At the PBEsol on r2SCAN geometries level, dissolved Ni in RuTi [Pm-3m] (rich limits set by the pure elements or spontaneous vacancies, ignoring other compounds) (remark: the same calculation in r2SCAN missed its lab check; this route is in doubt) shows a Ru-rich equilibrium activation enthalpy of diffusion via V_Ru, with its most stable site as the zero of energy of 6.96 eV, an equilibrium E_a for Ti-vacancy-assisted diffusion from the ground-state site, Ru-rich of 5.06 eV, an equilibrium E_a for Ru-vacancy-assisted diffusion from the ground-state site, Ti-rich of 5.09 eV and a Ti-rich equilibrium activation enthalpy of diffusion via V_Ti, with its most stable site as the zero of energy of 9.22 eV.
According to optB86b-vdW on r2SCAN geometries, dissolved Ag in RuSi [Pm-3m] (rich limits set by the pure elements or spontaneous vacancies, ignoring other compounds) (remark: the same calculation in r2SCAN missed its lab check; may not be converged with the cell's size; this route is in doubt) has a Ru-rich equilibrium activation enthalpy of diffusion via V_Ru, with its most stable site as the zero of energy of 6.08 eV, an equilibrium E_a for Si-vacancy-assisted diffusion from the ground-state site, Ru-rich of 2.39 eV, an equilibrium E_a for Ru-vacancy-assisted diffusion from the ground-state site, Si-rich of 4.27 eV and a Si-rich equilibrium activation enthalpy of diffusion via V_Si, with its most stable site as the zero of energy of 3.00 eV.